Crystal & Space group & Case & Theory & Result \\
\hline
Ta13W6Tl & P4/nmm & - & r²SCAN+rVV10 & mean surface energy of the equilibrium morphology 1.20 J m-2; Wulff area fraction of the main facet family 73 %; flatness of the Wulff construction 5.2; elongation of the crystal's equilibrium form 1; equilibrium morphology sphericity 0.60; formation energy of a 5-nanometer particle 0.244 eV atom⁻¹ \\
KLiPt3Zn2Ga3 & P4/nmm & - & r²SCAN+rVV10 & mean surface energy of the equilibrium morphology 0.45 J m-2; Wulff area fraction of the main facet family 71 %; flatness of the Wulff construction 4.58; elongation of the crystal's equilibrium form 1; formation energy of a 5-nanometer particle -0.429 eV atom⁻¹ \\
monoclinic lanthanum orthoniobate & - & - & DFT (r2SCAN) & mean surface energy of the equilibrium morphology 0.94 J m-2; Wulff area fraction of the main facet family 28 %; flatness of the Wulff construction 1.39; elongation of the crystal's equilibrium form 1.09; equilibrium morphology sphericity 0.91; formation energy of a 5-nanometer particle -3.317 eV atom⁻¹ \\
Y₃N₂F₂ & R3̄m & - & r²SCAN+rVV10 & mean surface energy of the equilibrium morphology 0.74 J m-2; Wulff area fraction of the main facet family 60 %; flatness of the Wulff construction 3.4; elongation of the crystal's equilibrium form 1; equilibrium morphology sphericity 0.69; formation energy of a 5-nanometer particle -2.766 eV atom⁻¹ \\
hafnium titanium oxide (HfTi₂O₆) & C2/m & - & DFT (r2SCAN) & mean surface energy of the equilibrium morphology 0.96 J m-2; Wulff area fraction of the main facet family 38 %; flatness of the Wulff construction 1.04; elongation of the crystal's equilibrium form 1.47; equilibrium morphology sphericity 0.88; formation energy of a 5-nanometer particle -3.321 eV atom⁻¹ \\
intermetallic VW₅Sn & I4/mmm & - & DFT (r2SCAN) & mean surface energy of the equilibrium morphology 1.52 J m-2; Wulff area fraction of the main facet family 64 %; flatness of the Wulff construction 3.49; elongation of the crystal's equilibrium form 1; equilibrium morphology sphericity 0.70; formation energy of a 5-nanometer particle 0.267 eV atom⁻¹ \\
Lu₂VN₂S₂ & I4₁/acd & face: (0 0 1) & DFT (r2SCAN) & mean surface energy of the equilibrium morphology 0.51 J m-2; Wulff area fraction of the main facet family 66 %; flatness of the Wulff construction 3.76; elongation of the crystal's equilibrium form 1; equilibrium morphology sphericity 0.67; formation energy of a 5-nanometer particle -1.730 eV atom⁻¹ \\
gadolinium molybdenum oxide (Gd₆MoO₁₂) & R3̄ & - & DFT (r2SCAN) & mean surface energy of the equilibrium morphology 0.86 J m-2; Wulff area fraction of the main facet family 70 %; flatness of the Wulff construction 1.06; elongation of the crystal's equilibrium form 1; equilibrium morphology sphericity 0.85; formation energy of a 5-nanometer particle -3.343 eV atom⁻¹ \\